| Formula | Symmetry | Method | Result |
|---|---|---|---|
| MgO5Si2 | Cmme, #67 | DFT (r2SCAN) | theoretical density 2.27 g/cm³; energy above the convex hull of competing phases 45 meV atom⁻¹; cohesive energy 6.16 eV per atom |
| Cu18Ga8GdIn9O36 | P-3m1, #164 | DFT (r2SCAN) | theoretical density 6.38 g/cm³; energy above the convex hull of competing phases 71 meV atom⁻¹; cohesive energy 4.48 eV per atom |
| K3O5W | C2/c, #15 | r2SCAN+U | theoretical density 3.84 g/cm³; energy above the convex hull of competing phases 107 meV atom⁻¹ |
| Co3NiAlSi3 | P1 | DFT (r2SCAN) | theoretical density 6.62 g/cm³; energy above the convex hull of competing phases 20 meV atom⁻¹; cohesive energy 5.06 eV per atom; D(E_F) 0.14 per eV per atom |
| Be2CaCu2Si | Cmmm, #65 | DFT-PBEsol | theoretical density 4.49 g/cm³; energy above the convex hull of competing phases 78 meV atom⁻¹; D(E_F) 0.32 per eV per atom |
| ErGd3O14Ti4 | R-3m, #166 | DFT (r2SCAN) | theoretical density 6.72 g/cm³; energy above the convex hull of competing phases 1 meV atom⁻¹ |
| Ba3GaO13Rb2Ta3 | Cmcm, #63 | r2SCAN+rVV10 | theoretical density 7.47 g/cm³; cohesive energy 6.40 eV per atom |
| LuSiTi | P4/nmm, #129 | DFT (r2SCAN) | theoretical density 7.14 g/cm³; energy above the convex hull of competing phases -30 meV atom⁻¹; cohesive energy 5.29 eV per atom; D(E_F) 0.44 per eV per atom |
| B3Fe | P-6m2, #187 | DFT (r2SCAN) | theoretical density 4.96 g/cm³; energy above the convex hull of competing phases 66 meV atom⁻¹; cohesive energy 5.88 eV per atom; D(E_F) 0.31 per eV per atom |
| Ca3Hf5C5O3 | P4/mmm | DFT (r2SCAN) | theoretical density 8.99 g/cm³; energy above the convex hull of competing phases 72 meV atom⁻¹; cohesive energy 7.10 eV per atom; D(E_F) 0.08 per eV per atom |
| Cu2NiTi | Pmmn, #59 | DFT (r2SCAN) | theoretical density 7.96 g/cm³; energy above the convex hull of competing phases 11 meV atom⁻¹; cohesive energy 4.50 eV per atom; D(E_F) 0.63 per eV per atom |
| Co2Ni3Te | P63/m, #176 | DFT (r2SCAN) | theoretical density 8.59 g/cm³; energy above the convex hull of competing phases 96 meV atom⁻¹; cohesive energy 4.27 eV per atom; D(E_F) 0.77 per eV per atom |
| Cs4AsSe4 | P-1 | r2SCAN+rVV10 | theoretical density 4.36 g/cm³; energy above the convex hull of competing phases 24 meV atom⁻¹; cohesive energy 2.99 eV per atom |
| Sr3LuInO6 | R-3c | DFT (r2SCAN) | theoretical density 6.54 g/cm³; energy above the convex hull of competing phases 36 meV atom⁻¹; cohesive energy 5.57 eV per atom |
| BiClMoO4 | Pca21, #29 | r2SCAN+D4 | theoretical density 6.00 g/cm³; energy above the convex hull of competing phases 88 meV atom⁻¹ |
| PdSSi | Pca21, #29 | r2SCAN+rVV10 | theoretical density 5.66 g/cm³; energy above the convex hull of competing phases 140 meV atom⁻¹; cohesive energy 4.70 eV per atom |